Calculated properties

| crystal | symmetry | system | functional | result |
|---|---|---|---|---|
| CsNa5Bi2 | P3m1 | (11-20) surface, 10.9 Å film | N12-SX | EA 2.55 eV |
| V$_6$CrGe | Pm-3 | neutral antisite Ge on the Cr sublattice, simulation box of 32 atoms | HSE06 | DOS near E$_F$ (about ±0.4 eV) 0.663 states/eV per atom |
| BeZn2Te3 | Imm2 | (100) surface, 8.4 Å film | HSE12 | calculated E$_{gap}$ 3.09 eV |
| Sr$_4$Al$_6$O$_{12}$S | I-43m | Sn substitutional on Al, 1/12 substitution | MS0 | total spin magnetic moment of the cell 1 μB; maximum local spin moment 0.240 μB |
| Y$_5$HfN$_6$ | C2/m | - | optB88-vdW | calculated E$_{gap}$ 0.00 eV |
| CdBiO$_3$ | R3 | - | LDA | polycrystalline shear modulus in the Voigt-Reuss-Hill approximation 36.51 GPa; polycrystalline Young's modulus (Hill) 99.19 GPa; elastic constant C$_{11}$ 211.3 GPa; elastic constant C$_{12}$ 128.6 GPa; elastic constant C$_{13}$ 81.34 GPa; elastic constant C$_{33}$ 121.0 GPa |
| Co2HfSi2 | I4/mmm | Rh substituting for Si, 1 in 10 | r2SCAN | length of lattice vector a 3.716 angstrom; unit-cell edge length c 9.624 angstrom; average distance from the dopant site to its 5 nearest neighbors 2.382 angstrom; relative change in mean atomic volume 1.674 % |
| Pt$_7$Cu | Fm-3m | Zr substitutional on Pt (next to 12 Pt), 1/28 substitution | r2SCAN | length of lattice vector a 7.838 angstrom; average distance from the dopant site to its 12 nearest neighbors 2.769 angstrom; relative change in mean atomic volume 1.001 % |